CaLiTl (P-6m2, no. 187); r²SCAN; V/N: 25.9 Å³ per atom
LiCaBi2I (P4/nmm); r2SCAN+rVV10; total magnetic moment per atom: 0.00 μB per atom
NaCuMnS2 (P3m1); r2SCAN+rVV10; mass density: 3.82 g/cm³; formation energy with respect to competing phases: 10 meV/atom; cohesive energy E$_c$: 3.93 eV per atom
tetragonal Si$_2$Y; PBEsol with the coupling to phonons; Sommerfeld coefficient: 5.13 mJ/(mol K²)
La2CF (R-3m); r²SCAN; total magnetic moment per atom: 0.00 μB per atom
CdCuLa (P-62m, no. 189); linear response in r2SCAN; electron-phonon coupling constant λ (r2SCAN): 0.72
CuPt$_7$Sc$_4$Zr$_4$ (P4/mmm, no. 123), NM calculation; r²SCAN; E$_{form}$: -1.03 eV per atom
thortveitite-type O$_7$P$_2$Zn$_2$; HSE; total magnetic moment per atom: 0.00 μB per atom
FeGa$_2$Te$_4$ (I-4, no. 82); r2SCAN+rVV10; electron DOS mass: 1.35 m_e; lightest principal electron mass: 1.00 m_e; largest principal value of the conduction-band effective mass tensor: 1.75 m_e; energy separation to the next conduction band at the CBM: 0.54 eV; hole density-of-states effective mass: 5.22 m_e; minimum eigenvalue of the hole effective-mass tensor: 2.34 m_e
FO$_7$Ta$_3$ (Pmma, no. 51); r2SCAN+rVV10 (remark: without LO-TO splitting); highest Γ-point phonon frequency: 956 1/cm
FO$_2$Sb (Cc, no. 9); r2SCAN+D4; total magnetic moment per atom: 0.00 μB per atom
Br$_3$Mn (P-1, no. 2); r2SCAN+rVV10; splitting between the top two valence bands at the VBM: 0.51 eV; minimum CB to CB+1 separation ΔE$_{min}$ around the CBM: 1.64 eV; smallest energy separation to the next band among states near the valence band maximum: 0.25 eV
zinc blende BeS (F-43m, no. 216); r²SCAN; V/N: 14.4 Å³ per atom
CdSnSBr2 (Cmcm); r2SCAN+rVV10; total magnetic moment per atom: 0.00 μB per atom
AsHSi (P3m1, no. 156); HSE; calculated smallest direct gap: 3.67 eV
BeCu$_3$Li$_2$ (R-3m, no. 166); r²SCAN; mass density: 4.77 g/cm³; formation energy with respect to competing phases: 33 meV/atom; cohesive energy E$_c$: 3.14 eV per atom; electronic density of states at the Fermi level N(E$_F$): 0.32 per eV per atom
rhombohedral Cr2S3 (R-3); r2SCAN+rVV10; V/N: 16.9 Å³ per atom
antifluorite ORb$_2$; r²SCAN; largest principal effective mass of holes: 4.33 m_e; splitting between the top two valence bands at the VBM: 0.00 eV; minimum CB to CB+1 separation ΔE$_{min}$ around the CBM: 3.09 eV; smallest energy separation to the next band among states near the valence band maximum: 0.00 eV
Y3Sb5O12 (I-43m); HSE; calculated electronic band gap: 4.24 eV
BaO$_2$Zn (Pnma, no. 62); r²SCAN; mass density: 6.15 g/cm³; cohesive energy E$_c$: 4.50 eV per atom
FeNiPt$_2$ (P4/mmm, no. 123); r²SCAN; r.m.s. velocity on the Fermi surface: 6.17 10⁵ m/s
BaCuScTe$_3$ (Cmcm, no. 63), temperature: 300; self-consistent phonons (a learned potential corrected by r2SCAN, on DFT's structure as the potential relaxed it when warm); lowest static phonon frequency in the supercell at 300 K (SCPH, r2SCAN-corrected potential): 20 1/cm; static ω of the softest cell-doubling phonon (T = 300 K, SCPH, r²SCAN-corrected ML potential): 20 1/cm; static ω(Γ) of the lowest optical branch at T = 300 K (SCPH, ML potential corrected to r2SCAN): 43 1/cm; anharmonicity score σ^A at 300 K from SCPH using an r2SCAN-corrected MLIP: 0.30; V(300 K) from SCPH with an ML potential corrected to r²SCAN: 30.04 Å³ per atom; vibrational free energy at 300 K from SCPH with an r2SCAN-corrected potential: -57.8 meV/atom
InGeSbO6 (P312); r²SCAN; V/N: 11.3 Å³ per atom
LiLaTi2O6 (C2/m); r²SCAN; E$_{form}$: -3.29 eV per atom